DFT results

r2SCAN meta-GGA run on In2TiWB4O6N4 (P312) finished: net magnetization = 0.00 μ_B/atom
r2SCAN+rVV10 run on LaAlSi (I41md) finished: net magnetization = 0.00 μ_B/atom
r2SCAN meta-GGA run on Co2Ni5Ga4Sb4 (R-3m) finished: net magnetization = 0.00 μ_B/atom
r2SCAN meta-GGA run on HfIrAs (Pnma) finished: net magnetization = 0.00 μ_B/atom
r2SCAN+U run on LuTiO3 perovskite finished: net magnetization = 0.20 μ_B/atom
r2SCAN meta-GGA run on Ga3AlO6 (R-3) finished: net magnetization = 0.00 μ_B/atom
HSEsol run on La2GaAlO6 (R-3) finished: net magnetization = 0.00 μ_B/atom
r2SCAN+rVV10 run on NbS3 (niobium trisulphide) (P21/m) finished: net magnetization = 0.00 μ_B/atom
r2SCAN meta-GGA run on Pd8AsS7 (P1) finished: net magnetization = 0.00 μ_B/atom
r2SCAN meta-GGA run on PrMnNi4 (Cmmm) (remark: 4f moments left out) finished: net magnetization = 0.81 μ_B/atom
r2SCAN+D4 run on Bi2Te3 (dibismuth tritelluride) (Pnma) finished: net magnetization = 0.00 μ_B/atom
r2SCAN meta-GGA run on Ba2CaSc4In3O2 (I4/mmm) finished: net magnetization = 0.00 μ_B/atom
r2SCAN meta-GGA run on LiGaSiTeS3 (P1) finished: net magnetization = 0.00 μ_B/atom
r2SCAN+rVV10 run on PdPtRu2Te8 (P-1) finished: net magnetization = 0.00 μ_B/atom
r2SCAN+rVV10 run on ZrGe2Te4 (Cmmm) finished: net magnetization = 0.00 μ_B/atom
r2SCAN+rVV10 run on Sr3SnS (Pnma) finished: net magnetization = 0.00 μ_B/atom